At the ωB97M-V/SMD//B3LYP-D4 level, the first reaction intermediate formed when the H2F3⁻ ion cleaves the Si-N bond of Si(CH3)2(NH2)-NHSiH3 (a model cluster for SiCN) in aqueous solution (3 further explicit waters, etchant at 1 mol/L, associative path; at this point: adduct) shows a Wiberg bond index of the Si–N bond to the leaving group of 0.75, an intrinsic atomic orbital partial charge on the central silicon atom of 1.63 e, an IAO atomic charge on the departing N atom of -1.16 e and a Wiberg bond order of the new Si–F bond of 0.45.

At the ωB97M-V/SMD//B3LYP-D4 level, the third intermediate in the aqueous cleavage of the Si-N bond of Si(OSiH3)2(NH2)-NHSiH3 (a cluster model of silicon oxynitride) by HF with HCl (3 further explicit waters, etchant at 1 mol/L, its parts already together, associative path; at this point: adduct) shows a Wiberg bond index of the Si–N bond to the leaving group of 0.46, an intrinsic atomic orbital partial charge on the central silicon atom of 1.83 e, an IAO atomic charge on the departing N atom of -0.92 e and a Wiberg bond order of the new Si–F bond of 0.50.